Computed values

AsF₄N₂P in Cm, no. 8 by AFQMC → cohesive energy 3.923 eV/atom